First-principles data

phosphosilicate glass with one P to eight Si (modelled as Si32P4O74), reaction P-O + CH3OH → P-OCH3 + H-O of one molecule with one P-O bond, at one 1.59 Å bond picked for a low transition state, with the attacked P bonded to 4 O, and the leaving O to 1 P and 1 Si at an angle of 136° to the bond, before the molecule comes | r2SCAN+rVV10 (remark: the glass is a bond-switching model) | q_Bader(attacked P): 3.76 e | net atomic charge of the leaving O from Bader analysis: -1.60 e
borophosphosilicate glass (Si₂₈B₆P₄O₇₅, B:P:Si = 3:2:14), reaction P-O + H2S → P-SH + H-O of one molecule with one P-O bond, at one 1.57 Å bond picked as typical, with the attacked P bonded to 4 O, and the leaving O to 1 P and 1 Si at an angle of 123° to the bond, in the product | r2SCAN+rVV10 (remark: the glass is a bond-switching model) | q_Bader(attacked P): 3.31 e | net atomic charge of the leaving O from Bader analysis: -1.47 e | partial charge (Bader) on the molecule's S: -0.36 e | AIM charge on the hydrogen atom being transferred: 0.67 e